DFT results

HSE06 on r2SCAN geometries gives a Zn atom (bonded to 5 O; 3.91 Å from the defect) at interstitial H (charge -1; as H on metal; nearest metals Ga at 1.6 Å, Ga at 2.5 Å, Ga at 2.9 Å, Ga at 3.0 Å and Ga at 3.2 Å) in amorphous gallium zinc oxide with an atomic Ga:Zn ratio of 2:1 (remark: such values missed their lab check; a learned potential made the glass; usually not the lowest form at this charge) a ⁶⁷Zn NMR quadrupolar coupling parameter C_Q of 16.6 MHz.
LAK on r2SCAN geometries gives a Zn atom (bonded to 5 O; 3.66 Å from the defect) at interstitial H (charge -1; as H on metal; nearest metals In at 1.8 Å, In at 2.1 Å, In at 2.8 Å, In at 3.1 Å and In at 3.2 Å) in amorphous indium zinc oxide with an atomic In:Zn ratio of 5:1 (remark: such values missed their lab check; a learned potential made the glass; usually not the lowest form at this charge; the sign means little, as η is near 1) a ⁶⁷Zn NMR quadrupolar coupling parameter C_Q of 15.8 MHz.
LAK on r2SCAN geometries gives a Zn atom (bonded to 4 O; 3.73 Å from the defect) at an O vacancy (charge +2; the missing O was bonded to 4 Zn; nearest metals Zn at 1.9 Å, Zn at 2.2 Å, Zn at 2.5 Å, Zn at 2.5 Å and Zn at 3.3 Å) in amorphous indium zinc oxide with an atomic In:Zn ratio of 1:5 (remark: such values missed their lab check; a learned potential made the glass) a ⁶⁷Zn NMR quadrupolar coupling parameter C_Q of 22.9 MHz.
DFT (r2SCAN) predicts that a Zn atom (neighbours O at 1.94, 2.05 and 2.09 Å; H at 1.54 Å; nearest metal Ga at 2.70 Å; 1.54 Å from the defect) at an O vacancy with one H 2.5 Å away (charge -1; as H on metal; the missing O was bonded to 2 In and 2 Zn; the metals nearest to the vacant site are In at 1.7 Å, Zn at 1.8 Å, In at 2.1 Å, Zn at 2.3 Å and Ga at 3.4 Å) in InGaZnO4 (amorphous, low density, 5.24 g/cm³) (remark: such values missed their lab check; a learned potential made the glass; it may ionize in a larger cell; metals trap two of the electrons, and in HSE06 such forms are almost never as stable as charge +1; the sign means little, as η is near 1) has a ⁶⁷Zn NMR quadrupolar coupling parameter C_Q of 41.2 MHz and an electric field gradient asymmetry parameter of 0.98.
LAK on r2SCAN geometries predicts that a Zn atom (bonded to 4 O and 1 H; to 5 O without the defect; 1.94 Å from the defect) at an O vacancy holding one H (charge -1; as H on metal; the missing O was bonded to 2 In and 2 Zn; nearest metals In at 1.9 Å, Zn at 2.1 Å, Zn at 2.1 Å, In at 2.2 Å and Zn at 3.5 Å) in amorphous In-Zn oxide (In:Zn = 1:2) (remark: such values missed their lab check; a learned potential made the glass; it may ionize in a larger cell; metals trap two of the electrons, and in HSE06 such forms are almost never as stable as charge +1) has a ⁶⁷Zn NMR quadrupolar coupling parameter C_Q of 21.5 MHz.
LAK on r2SCAN geometries predicts that a Zn atom (bonded to 4 O; 3.74 Å from the defect) at interstitial H (charge -1; as H on metal; nearest metals Zn at 1.7 Å, In at 1.9 Å, Zn at 2.2 Å, Zn at 3.3 Å and In at 3.5 Å) in amorphous mixed oxide of indium, gallium and zinc in the atomic proportions 5:1:6 (remark: such values missed their lab check; a learned potential made the glass; usually not the lowest form at this charge) has a ⁶⁷Zn NMR quadrupolar coupling parameter C_Q of -23.4 MHz.
LAK on r2SCAN geometries predicts that a Zn atom (bonded to 5 O; 3.33 Å from the defect) at interstitial H (charge +1; as a hydroxyl; nearest metals Ga at 2.2 Å, Ga at 2.4 Å, Zn at 2.5 Å, In at 3.0 Å and In at 3.0 Å) in amorphous mixed oxide of indium, gallium and zinc in the atomic proportions 3:2:1 (remark: such values missed their lab check; a learned potential made the glass) has a ⁶⁷Zn NMR quadrupolar coupling parameter C_Q of -31.3 MHz.
LAK on r2SCAN geometries predicts that a Zn atom (bonded to 4 O; 3.99 Å from the defect) at an O vacancy holding one H (charge -1; as H on metal; the missing O was bonded to 2 In, 1 Ga and 1 Zn; nearest metals In at 2.0 Å, In at 2.2 Å, Zn at 2.5 Å, Ga at 3.0 Å and Zn at 3.1 Å) in amorphous In-Ga-Zn oxide (In:Ga:Zn = 2:1:3) (remark: such values missed their lab check; a learned potential made the glass; metals trap two of the electrons, and in HSE06 such forms are almost never as stable as charge +1) has a ⁶⁷Zn NMR quadrupolar coupling parameter C_Q of -15.3 MHz.
LAK on r2SCAN geometries predicts that a Zn atom (bonded to 3 O and 1 H; to 4 O without the defect; 1.87 Å from the defect) at an O vacancy holding two H (charge 0; as two H on metals; the missing O was bonded to 1 Ga and 2 Zn; nearest metals Ga at 1.9 Å, Zn at 1.9 Å, Zn at 2.1 Å, Zn at 3.1 Å and Ga at 3.3 Å) in amorphous mixed oxide of indium, gallium and zinc in the atomic proportions 1:1:2 (remark: such values missed their lab check; a learned potential made the glass) has a ⁶⁷Zn NMR quadrupolar coupling parameter C_Q of 29.5 MHz.
DFT (r2SCAN) gives a Zn atom (bonded to 4 O at 1.90 to 2.06 Å) (the higher in coupling of 2 such) in amorphous gallium zinc oxide with an atomic Ga:Zn ratio of 1:1 (undefected host, quenched structure no. 3) (remark: such values missed their lab check; a learned potential made the glass) a ⁶⁷Zn NMR quadrupolar coupling parameter C_Q of 24.9 MHz and an electric field gradient asymmetry parameter of 0.34.
LAK on r2SCAN geometries gives a Zn atom (bonded to 5 O; to 4 O without the defect; 2.57 Å from the defect) at an O vacancy holding one H (charge -1; as H on metal; the missing O was bonded to 2 Ga; nearest metals Ga at 1.9 Å, Ga at 2.3 Å, Zn at 2.6 Å, Ga at 2.9 Å and Zn at 3.0 Å) in amorphous In-Ga-Zn oxide (In:Ga:Zn = 1:4:1) (remark: such values missed their lab check; a learned potential made the glass; metals trap two of the electrons, and in HSE06 such forms are almost never as stable as charge +1) a ⁶⁷Zn NMR quadrupolar coupling parameter C_Q of 24.1 MHz.
DFT (r2SCAN) gives a Zn atom (bonded to 4 O; 3.97 Å from the defect) (the lower in coupling of 2 such) at an O vacancy (charge 0; the missing O was bonded to 1 Ga and 3 Zn; nearest metals Zn at 1.4 Å, Zn at 1.8 Å, Zn at 1.9 Å, Ga at 3.0 Å and Zn at 3.4 Å) in amorphous gallium zinc oxide with an atomic Ga:Zn ratio of 1:5 (remark: such values missed their lab check; a learned potential made the glass; includes a lasting rearrangement of the glass) a ⁶⁷Zn NMR quadrupolar coupling parameter C_Q of -19.6 MHz and an electric field gradient asymmetry parameter of 0.78.
DFT (r2SCAN) gives a Zn atom (bonded to 3 O and 1 H; to 4 O without the defect; 1.67 Å from the defect) at an O vacancy holding two H (charge +2; as one H on metal and a hydroxyl; the missing O was bonded to 1 Ga and 3 Zn; nearest metals Zn at 1.7 Å, Zn at 2.0 Å, Zn at 2.9 Å, Ga at 3.0 Å and Zn at 3.1 Å) in amorphous gallium zinc oxide with an atomic Ga:Zn ratio of 1:2 (remark: such values missed their lab check; a learned potential made the glass; includes a lasting rearrangement of the glass) a ⁶⁷Zn NMR quadrupolar coupling parameter C_Q of 11.5 MHz and an electric field gradient asymmetry parameter of 0.42.
DFT (r2SCAN) gives a Zn atom (bonded to 4 O; 3.88 Å from the defect) at an O vacancy holding one H (charge -1; as H on metal; the missing O was bonded to 3 In and 1 Ga; nearest metals Ga at 1.8 Å, In at 2.2 Å, In at 2.4 Å, In at 2.5 Å and Ga at 3.4 Å) in amorphous mixed oxide of indium, gallium and zinc in the atomic proportions 2:1:2 (remark: such values missed their lab check; a learned potential made the glass; it may ionize in a larger cell; metals trap two of the electrons, and in HSE06 such forms are almost never as stable as charge +1) a ⁶⁷Zn NMR quadrupolar coupling parameter C_Q of 23.7 MHz and an electric field gradient asymmetry parameter of 0.19.
HSE06 on r2SCAN geometries predicts that a Zn atom (bonded to 4 O; 3.82 Å from the defect) at an O vacancy (charge +2; the missing O was bonded to 2 In and 2 Ga; nearest metals Ga at 2.4 Å, In at 2.5 Å, Ga at 2.6 Å, In at 2.9 Å and In at 3.6 Å) in amorphous mixed oxide of indium, gallium and zinc in the atomic proportions 2:3:1 (remark: such values missed their lab check; a learned potential made the glass) has a ⁶⁷Zn NMR quadrupolar coupling parameter C_Q of 14.1 MHz.
LAK on r2SCAN geometries gives a Zn atom (bonded to 4 O and 1 H; to 4 O without the defect; 1.94 Å from the defect) at an O vacancy with one H 3.9 Å away (charge -1; as H on metal; the missing O was bonded to 1 In and 2 Ga; the metals nearest to the vacant site are In at 1.4 Å, Ga at 1.7 Å, Zn at 2.2 Å, Ga at 2.8 Å and Zn at 3.6 Å) in amorphous mixed oxide of indium, gallium and zinc in the atomic proportions 1:2:1 (remark: such values missed their lab check; a learned potential made the glass; metals trap two of the electrons, and in HSE06 such forms are almost never as stable as charge +1) a ⁶⁷Zn NMR quadrupolar coupling parameter C_Q of -5.7 MHz.